DFT results

Compound  Symmetry  System  Method  Remark  Result
Hf2Co2Pt2ZnAl  P-4m2  -  PBEsol+DMFT  -  largest lasting moment of a d shell in the paramagnet 0.904 μB; largest instantaneous moment of a d shell 1.557 μB
RuIrCo  I4mm  -  PBEsol+DMFT  -  largest lasting moment of a d shell in the paramagnet 0.445 μB; largest instantaneous moment of a d shell 1.583 μB
MnFeAs(10-10) surface  P-62m  10.7 Å film  PBEsol+DMFT  -  largest lasting moment of a d shell in the paramagnet 3.579 μB; largest instantaneous moment of a d shell 3.716 μB
Ca3Mn2O7  Cmc2_1  rhenium at the manganese position, 1 in 8  PBEsol+DMFT  not the ground state  largest lasting moment of a d shell in the paramagnet 3.071 μB; largest instantaneous moment of a d shell 3.268 μB
MnPtNi4  P2/m  -  PBEsol+DMFT  -  largest lasting moment of a d shell in the paramagnet 3.685 μB; largest instantaneous moment of a d shell 3.825 μB
Mo6SnPb  Pm-3  -  PBEsol+DMFT  -  largest lasting moment of a d shell in the paramagnet 0.098 μB; largest instantaneous moment of a d shell 1.776 μB; mass enhancement of the quasiparticles 1.126
Nb2Sn2S7Se  P3m1  gallium at the niobium position (next to 3 S and 3 Se), 1 in 6  PBEsol+DMFT  -  largest lasting moment of a d shell in the paramagnet 0.287 μB; largest instantaneous moment of a d shell 1.698 μB
titanium(II) chloride (TiCl2)  Fmm2  isolated sheet, 1 layer  PBEsol+DMFT  -  largest lasting moment of a d shell in the paramagnet 0.000 μB; largest instantaneous moment of a d shell 1.546 μB
VMnFeCo  F-43m  (110) surface, 6.0 Å film  PBEsol+DMFT  -  largest lasting moment of a d shell in the paramagnet 3.400 μB; largest instantaneous moment of a d shell 3.593 μB
FeIr3Zn2  Cmmm  -  PBEsol+DMFT  -  largest lasting moment of a d shell in the paramagnet 2.715 μB; largest instantaneous moment of a d shell 2.918 μB
Hf2VTe6  P-1  indium at the vanadium position, 1 in 4  PBEsol+DMFT  -  largest lasting moment of a d shell in the paramagnet 1.944 μB; largest instantaneous moment of a d shell 2.502 μB
Ta3Nb2CrC6  P3m1  -  PBEsol+DMFT  -  largest lasting moment of a d shell in the paramagnet 1.578 μB; largest instantaneous moment of a d shell 2.372 μB
Zr2Co3Si4  P21/c  Ta substituting for Zr, 1 in 8  PBEsol+DMFT  -  largest lasting moment of a d shell in the paramagnet 0.104 μB; largest instantaneous moment of a d shell 1.356 μB
BaFeO6I  P312  -  PBEsol+DMFT  not the ground state  largest lasting moment of a d shell in the paramagnet 4.711 μB; largest instantaneous moment of a d shell 4.738 μB
WC-type niobium(III) nitride  P-6m2  iron at the niobium position, 1 in 18  PBEsol+DMFT  -  largest lasting moment of a d shell in the paramagnet 3.196 μB; largest instantaneous moment of a d shell 3.392 μB
CrPd2Au6  C2/m  (001) surface, 12.1 Å film  PBEsol+DMFT  not the ground state  largest lasting moment of a d shell in the paramagnet 4.433 μB; largest instantaneous moment of a d shell 4.502 μB
CoCu7  I4/mmm  -  PBEsol+DMFT  -  largest lasting moment of a d shell in the paramagnet 1.129 μB; largest instantaneous moment of a d shell 1.643 μB
HfTi2Se  -  film, in (110) orientation,, about 10 Å thick (on the ordered crystal's own axes), with Mn for the outermost Ti  PBEsol+DMFT  -  largest lasting moment of a d shell in the paramagnet 3.304 μB; largest instantaneous moment of a d shell 3.487 μB
NiRh3Ag2Cu6  I4mm  -  PBEsol+DMFT  -  largest lasting moment of a d shell in the paramagnet 0.452 μB; largest instantaneous moment of a d shell 1.216 μB; mass enhancement of the quasiparticles 1.397
MnAsSe  -  film, in (001) orientation,, about 8 Å thick (on the ordered crystal's own axes), with Sb for the outermost As  PBEsol+DMFT  -  largest lasting moment of a d shell in the paramagnet 3.213 μB; largest instantaneous moment of a d shell 3.427 μB
Hf6VZn5  Cmmm  -  PBEsol+DMFT  -  largest lasting moment of a d shell in the paramagnet 1.062 μB; largest instantaneous moment of a d shell 2.064 μB; mass enhancement of the quasiparticles 1.435
CrIr4Rh2Pd  P-4m2  -  PBEsol+DMFT  -  largest lasting moment of a d shell in the paramagnet 0.724 μB; largest instantaneous moment of a d shell 2.201 μB; mass enhancement of the quasiparticles 1.237
NiSeS(001) surface  P2_13  11.3 Å film  PBEsol+DMFT  -  largest lasting moment of a d shell in the paramagnet 0.526 μB; largest instantaneous moment of a d shell 1.115 μB; mass enhancement of the quasiparticles 1.763
Ni6Zn2N  P4/mmm  mercury at the zinc position, 1 in 8  PBEsol+DMFT  -  largest lasting moment of a d shell in the paramagnet 0.235 μB; largest instantaneous moment of a d shell 1.025 μB
Mg6Ir2Rh  -  film, in (0001) orientation,, about 8 Å thick (on the ordered crystal's own axes), with Hg for the outermost Mg  PBEsol+DMFT  -  largest lasting moment of a d shell in the paramagnet 0.060 μB; largest instantaneous moment of a d shell 0.934 μB; mass enhancement of the quasiparticles 1.026
kagome potassium vanadium antimonide  -  neutral antimony vacancy (6-fold site), 27-atom cell  PBEsol+DMFT  -  largest lasting moment of a d shell in the paramagnet 0.331 μB; largest instantaneous moment of a d shell 1.908 μB
Sc10In3Sb3  P-62m  manganese at the scandium position (next to 3 In, 3 Sb and 2 Sc), 1 in 20  PBEsol+DMFT  -  largest lasting moment of a d shell in the paramagnet 3.363 μB; largest instantaneous moment of a d shell 3.553 μB
TiIrCoSi  F-43m  -  PBEsol+DMFT  not the ground state  largest lasting moment of a d shell in the paramagnet 1.345 μB; largest instantaneous moment of a d shell 1.686 μB
MnCo5(101) surface  P4/mmm  4.7 Å film  PBEsol+DMFT  -  largest lasting moment of a d shell in the paramagnet 3.572 μB; largest instantaneous moment of a d shell 3.722 μB
FePt4Pd(110) surface  P4/mmm  3.9 Å film  PBEsol+DMFT  -  largest lasting moment of a d shell in the paramagnet 2.902 μB; largest instantaneous moment of a d shell 3.036 μB
FeCo6Ni5(001) surface  Immm  5.2 Å film  PBEsol+DMFT  -  largest lasting moment of a d shell in the paramagnet 2.124 μB; largest instantaneous moment of a d shell 2.521 μB
TiAl6  C2/m  -  PBEsol+DMFT  -  largest lasting moment of a d shell in the paramagnet 0.358 μB; largest instantaneous moment of a d shell 1.687 μB; mass enhancement of the quasiparticles 1.157